{"compound": "In-Ga-Zn oxide (amorphous, 1:3:6 metal atomic ratio)", "system": "In atom (neighbours O at 2.06, 2.07, 2.13, 2.28 and 2.62 Å; nearest metal Zn at 3.10 Å; 2.89 Å from the defect) at interstitial H (charge +1; as a hydroxyl; nearest metals Zn at 2.4 Å, Zn at 2.5 Å, Zn at 2.7 Å, Ga at 2.9 Å and In at 2.9 Å)", "method": "HSE06 ΔSCF on r2SCAN geometries", "remark": "not checked against measurements; a learned potential made the glass; without the cell's charged background, about 0.2 eV higher per unit of positive charge", "XPS chemical shift ΔEb of the In 3d level relative to its mean in the defect-free film [eV]": 0.75}
{"compound": "GaAs", "space_group": "F-43m", "system": "As-site Si at the (111) ESF, defect charge of -1", "method": "PBEsol on rescaled r2SCAN geometries (VASP)", "remark": "not checked against measurements; uncertain by about 0.005 eV from the potential step across the fault", "dopant segregation energy at the site closest to the fault plane, taken from the side of the polar fault with the lower dopant energy, negative values meaning segregation is favored [eV]": 0.009, "minimum segregation energy over sites near the planar fault, for the side of the polar fault on which the defect has the lower energy, negative if bound to the fault [eV]": 0.008}
{"compound": "polar orthorhombic (Pca21) HfO2", "system": "film orientation (001), biaxial strain -3%, domain state: single, tensor axes: 1 = long axis, 3 = P direction from the fluorite reference", "method": "LDA", "remark": "not checked against measurements", "piezoelectric stress constant e33 [C/m²]": -0.62, "piezoelectric stress constant e31 [C/m²]": -0.60, "piezoelectric stress constant e32 [C/m²]": -1.54, "piezoelectric stress constant e15 [C/m²]": 0.07, "piezoelectric stress constant e24 [C/m²]": 0.91}
{"compound": "pristine W(110)", "system": "reaction HfCp(NMe2)3 → C11H22HfN3* + H* (by C-H scission; HfCp(NMe2)3 = (cyclopentadienyl)tris(dimethylamido)hafnium) at a full inhibitor layer of benzaldehyde (bound by benzaldehyde → C7H5O* + ½ H2; 2.0 per nm²), 10 Pa gas pressure, 1.48 nm² cell", "method": "transition-state theory on r2SCAN+rVV10", "remark": "not checked against measurements; a product has no bond to the surface, and might desorb; an unconfirmed saddle; with estimated vibrations", "decadic logarithm of the reverse reaction rate constant, k in s⁻¹, at 250 °C": 6.9}
{"compound": "Ta_W point defect in suspended monolayer 2H-WTe2", "method": "HSE06", "remark": "a lower bound, as the guest's own compounds aren't counted; not checked against measurements", "neutral defect formation energy (W-rich, Ta from bcc Ta) [eV]": -0.85, "neutral defect formation energy (Te-rich, Ta from bcc Ta) [eV]": -1.24}
{"compound": "Ru(0001) fully covered with fcc-site H", "system": "Cl atom (bonded to 3 Ru of the surface) of adsorbed atomic Cl, θ = 0.99 nm⁻²", "method": "r2SCAN ΔSCF on r2SCAN+rVV10 geometries", "binding energy Eb of the chlorine 2p3/2 level with respect to the Fermi energy after calibration to one experimental line [eV]": 198.38}
{"compound": "Pb2ZrTiO6", "space_group": "R3m", "system": "silicon-on-oxygen substitution (Si_O), occupying the 9b position, with site-to-neighbor distances to 1 Ti and 1 Zr averaging 2.05 Å", "method": "HSE06", "remark": "a further charge may be stable", "highest stable charge state [e]": 4, "lowest stable charge state q [e]": -2}
{"compound": "In-Ga-O in the amorphous phase (In:Ga at. ratio 1:1)", "system": "O atom (bonded to 2 In and 1 Ga; 3.79 Å from the defect) at interstitial H (charge -1; as a hydroxyl; nearest metals In at 2.7 Å, In at 2.7 Å, Ga at 2.9 Å, In at 3.0 Å and In at 3.0 Å)", "method": "r2SCAN", "remark": "such values missed their lab check; a learned potential made the glass; metals trap two of the electrons, and in HSE06 such forms are almost never as stable as charge +1", "NQCC C_Q for ¹⁷O [MHz]": 4.01, "quadrupolar asymmetry parameter ηQ": 0.72}
{"compound": "gaseous SiMe(OH)2", "system": "name: dihydroxo(methyl)silicon", "method": "CCSD(T)//ωB97X-D3(BJ)", "remark": "not checked against measurements", "IE_v [eV]": 7.68, "adiabatic ionization potential [eV]": 6.33, "vertical EA [eV]": 0.54, "electron affinity E(optimized neutral) − E(optimized anion) [eV]": 1.11, "vertical photodetachment energy of the anion [eV]": 1.70}
{"compound": "second transition state in the aqueous cleavage of the Si-O bond of Si(CH(CH3)2)(OH)2-OSiH3 (a cluster model of a low-k film or a silane's monolayer) by HF with H3O⁺", "system": "3 further explicit waters, etchant at 1 mol/L, its parts already together, associative path; at this point: H transfer", "method": "B3LYP-D4/C-PCM", "Si–O(leaving group) distance [Å]": 1.836, "magnitude of the imaginary wavenumber [1/cm]": 406}
{"compound": "reaction Ti(N(CH3)2)2(HCl)NCl* → Ti(N(CH3)2)2NCl* + HCl* on N/Ti-terminated TiN(100)", "method": "harmonic transition-state theory on r2SCAN+rVV10//rev-vdW-DF2", "remark": "the same calculation in rev-vdW-DF2 missed its lab check on barriers; the barrier may be far too high, as the path may not begin at the reactant's lowest pose; a reactant or product has no intact minimum", "log10 of the forward rate constant in s⁻¹ at 200 °C": 4.2, "log10 of the forward rate constant in s⁻¹ at 300 °C": 5.9, "log10 of the forward rate constant in s⁻¹ at 400 °C": 7.1}
{"compound": "Lu-substituted GaN in the layered hexagonal phase, kept flat, with Lu at 8.33% cation-site occupancy", "system": "in-plane cell vectors of the wurtzite phase's (0001) plane scaled by +2% biaxial strain, one special quasi-random Ga44Lu4N48 cell", "method": "r2SCAN+rVV10", "remark": "not checked against measurements", "a-axis lattice constant [Å]": 3.286, "cell parameter c [Å]": 4.856}
{"compound": "ClF + O⁺ + 2e⁻ channel in the electron ionization of gas-phase ClOF", "method": "ωB97M-V//ωB97X-D3(BJ)", "remark": "not checked against measurements", "thermodynamic threshold energy at 0 K [eV]": 15.46}
{"compound": "one Mg atom on free-standing monolayer GaS with one S vacancy in the upper face", "method": "RPBE on r2SCAN+rVV10 geometries", "remark": "the same calculation in r2SCAN+rVV10 missed its lab check", "ΔETS for atom permeation, referenced to the gas-phase atom [eV]": 1.19, "energy change from an adatom on the pristine sheet to the transition state for crossing the sheet [eV]": 1.14}
{"compound": "the aqueous cleavage of the Si-Si bond of Si(SiH3)(CH3)(OH)-SiH3 (a cluster model of silicon with carbon) by water", "system": "3 further explicit waters, in pure water, direct path with no adduct", "method": "r2SCAN-D4/SMD//B3LYP-D4", "remark": "this method missed its lab check; the change with temperature is unreliable", "log10(k_Eyring/s⁻¹) per bond at 80 °C in pure water": -3.8, "log10(k_Eyring/s⁻¹) per bond at 160 °C in pure water": -2.3}
{"compound": "amorphous InGaZnO4 of low density (5.53 g/cm³)", "system": "O atom (bonded to 2 In and 1 Ga at 1.86 to 2.14 Å), defect-free, quenched sample 6", "method": "r2SCAN with semicore states", "remark": "such values missed their lab check; a learned potential made the glass", "NQCC C_Q for ¹⁷O [MHz]": 4.79}
{"compound": "Si(100)-(2×1), with one H on each dimer atom", "system": "etch step H2O2(g) → H2O (near the surface, with no covalent bond to it) + O (on its neighbour Si and the site's own Si), with the surface's Si-Si (the named bond) parted (the first reaction of H2O2 near the Si-Si back bond of (*Si)2(*SiH)SiF), 1.18 nm² cell", "method": "HSE06-D3(BJ)//r2SCAN+rVV10", "remark": "r2SCAN+rVV10 missed its lab check on barriers; another bond may react more easily", "activation energy from the adsorbed state [eV]": 0.97, "transition-state energy vs. reactants at infinite separation [eV]": 0.62, "reverse activation barrier, Ea,rev [eV]": 5.76, "overall activation energy, taken as the largest climb from any state to a later one [eV]": 0.97}
{"compound": "gaseous GeCl2(OH2)", "method": "PBE0-D3(BJ)", "electric dipole moment [D]": 2.61, "energy of the highest occupied molecular orbital [eV]": -7.75, "computed ΔE_HOMO-LUMO [eV]": 6.20, "vibrational zero-point energy [kJ mol⁻¹]": 71.8, "standard molar entropy at 298 K [J/(mol K)]": 353, "harmonic wavenumber of the most intense infrared absorption [1/cm]": 607}
{"compound": "In-Ga-Zn oxide (amorphous, 4:1:1 metal atomic ratio)", "system": "O atom (bonded to 3 In and 1 Zn at 2.05 to 2.19 Å), melt-quench model no. 3, without defects", "method": "LAK on r2SCAN geometries", "remark": "such values missed their lab check; a learned potential made the glass", "NQCC C_Q for ¹⁷O [MHz]": -2.52}
{"compound": "diffusion of the Si self-interstitial along the Σ5 (310)[001] symmetric tilt grain boundary in fluorite NiSi2", "method": "PBEsol", "remark": "not checked against measurements; the defect's lowest form includes an antisite, and might come apart; a path might leave an antisite behind", "migration activation energy Ea,m parallel to [1-30] [eV]": 1.28, "lowest-direction migration energy relative to bulk [eV]": -0.03, "migration barrier in the easiest direction minus the bulk's, plus the segregation energy [eV]": -3.10}
{"compound": "elementary step CHCHO* + * → C2H2* + O* on Co(0001)", "method": "RPBE//rev-vdW-DF2", "barrier height from the adsorbed reactant to the transition state [eV]": 0.79}
{"compound": "wurtzite GaN alloyed with Er at 41.7% of the cation sites", "system": "zero stress, one Ga28Er20N48 SQS supercell, best unconstrained minimum-energy path found for switching 48 f.u.", "method": "HSE06 on r2SCAN+rVV10 geometries", "remark": "not checked against measurements", "switching barrier Eb [meV per formula unit]": 49.0}
{"compound": "organosilicate glass (SiCOH) with two methyl groups to three Si (modelled as Si27C18O45H54)", "system": "reaction Si-CH3 + HF → Si-F + CH4 of one molecule with one Si-CH3 bond, at one 1.83 Å bond picked for a low transition state, with the attacked Si bonded to 3 O and 1 C, and the leaving C to 3 H and 1 Si at angles of 109°, 110° and 113° to the bond", "method": "r2SCAN+rVV10", "remark": "the glass is a bond-switching model", "ZPE correction to the energy of the reactant complex (relative to the isolated molecule and pristine glass) [eV]": 0.08, "ZPE correction to the TS energy (relative to the gas-phase molecule and the empty glass) [eV]": -0.02, "change in zero-point energy on reaction, from the free gas and the empty glass to the reacted glass and the free by-product [eV]": 0.04}
{"compound": "In-Ga-Zn oxide (amorphous, 2:3:1 metal atomic ratio)", "system": "O atom (neighbours Ga at 1.84 Å (which has 4 O), Ga at 1.84 Å (4 O), Zn at 2.21 Å (4 O); 2.7 Å from the defect) at an O vacancy holding one H (charge +1; as H on metal; the missing O was bonded to 1 In and 2 Ga; nearest metals Ga at 2.0 Å, In at 2.0 Å, Ga at 2.4 Å, Ga at 3.5 Å and Zn at 3.5 Å)", "method": "r2SCAN", "remark": "such values missed their lab check; a learned potential made the glass", "NQCC C_Q for ¹⁷O [MHz]": 4.77, "quadrupolar asymmetry parameter ηQ": 0.58}
{"compound": "gas-phase reaction [Pb(OH)2]2 → 2 Pb(OH)2", "method": "PBE0-D3(BJ)", "remark": "not checked against measurements", "enthalpy change of dissociation at 298 K [kJ mol⁻¹]": 161.6, "ΔrS(298 K, 1 bar) [J/(mol K)]": 179}
{"compound": "CH3CH(CH3)NCHCH3 adspecies on the Al termination of CuAl2(001) (theta phase)", "method": "detailed balance with unit sticking on r2SCAN+rVV10//rev-vdW-DF2", "remark": "the same calculation in rev-vdW-DF2 missed its lab check on binding energies", "lg(k_des/s⁻¹) at T = 200 °C": -5.9, "lg(k_des/s⁻¹) at T = 300 °C": -1.6, "lg(k_des/s⁻¹) at T = 400 °C": 1.4}
{"compound": "acetylacetone (enol) adsorbed on α-cristobalite SiO2(101) with 2.4 OSiMe3 and 2.4 OH per nm²", "system": "molecular adsorbate, areal density 0.61 nm⁻²", "method": "r2SCAN+rVV10", "remark": "not checked against measurements; distant slab atoms move, so it may depend on the cell's size; one of several forms of this termination; at best metastable, as a reacted form is lower in r2SCAN+rVV10", "energy of adsorption, negative when adsorption is favorable [eV]": -0.76}
{"compound": "Ir3Ge7", "space_group": "Im-3m", "system": "r2SCAN structure", "method": "r2SCAN + Boltzmann transport with a constant mean free path", "remark": "this method missed its lab check", "low-field ordinary Hall constant at 295 K (positive if hole-like) [×10⁻¹⁰ m³/C]": 130}
{"compound": "Be-Si co-doped wurtzite AlN with 4.17% Be and 4.17% Si on the cation sites", "system": "0 GPa, Al44Be2Si2N48 quasirandom supercell, single configuration", "method": "LDA", "remark": "the same calculation in r2SCAN+rVV10 missed its lab check", "high-frequency relative permittivity ε∞ perpendicular to c": 4.47, "ion-clamped dielectric constant parallel to c": 4.69}
{"compound": "t-Hf0.5Zr0.5O2 (110) slab in vacuum (P42/nmc, 6 cation layers)", "system": "alternating Hf/Zr planes, 2 Cl substituting for each of 1 O per 26 Å² per side, indexed to a 3.6 × 3.6 × 5.2 Å cell", "method": "HSE06 on r2SCAN+rVV10 geometries", "remark": "not checked against measurements; the film left that phase as it relaxed, and what it became depends on the search", "slab excess energy over the bulk crystal and isolated HCl and H2O at 0 K, divided by the combined area of both faces [J/m2]": 0.859, "total energy referenced to the monoclinic (P21/c) bulk crystal and isolated HCl and H2O at T = 0 K [meV per cation]": 359.1, "ΔE per O → 2 Cl exchange vs. the bare slab (HCl in, H2O out, negative if favorable) [eV]": -1.559, "magnitude of the vacuum-level step across the film [eV]": 0.00}
{"compound": "In-Ga-Zn oxide (amorphous, 3:1:2 metal atomic ratio)", "system": "O atom (bonded to 3 In and 1 Zn; 2.90 Å from the defect) at an O vacancy holding one H (charge -1; as H on metal; the missing O was bonded to 2 In and 2 Zn; nearest metals In at 1.3 Å, In at 1.7 Å, In at 2.8 Å, Zn at 3.8 Å and Ga at 3.8 Å)", "method": "r2SCAN", "remark": "not checked against measurements; a learned potential made the glass; metals trap two of the electrons, and in HSE06 such forms are almost never as stable as charge +1; without the cell's charged background, about 0.2 eV higher per unit of positive charge; with the core hole its sign may differ", "initial-state contribution to the O 1s binding energy shift from the average over O atoms in the defect-free film [eV]": -0.28, "initial-state O 1s core-level shift (CLS) from the same atom's binding energy in the pristine structure [eV]": 0.10}
{"compound": "MoOCl4 adsorbed on bare θ-TaN(0001), ending in Ta", "system": "coverage 1.12 per nm², reacted: split into MoCl2 (on Ta), O (on Ta) and 2 × Cl (on Ta), 1 Mo-O and 2 Mo-Cl bonds opened", "method": "r2SCAN+rVV10", "remark": "the surface is metastable, as it has a lower form", "shortest Mo-Ta bond length between adsorbate and surface [Å]": 2.46, "shortest Cl-Ta bond length between adsorbate and surface [Å]": 2.48, "shortest O-Ta bond length between adsorbate and surface [Å]": 2.08}